Simulation summary

BeZn3S4 (space group P3m1) | DFT (PBE) | energy of formation -0.84 eV/atom